DFT results

RaIn2P2 (space group P63/mmc), neutral In vacancy, 30-atom cell, from the pure elements | PBEsol | formation energy: 3.2 eV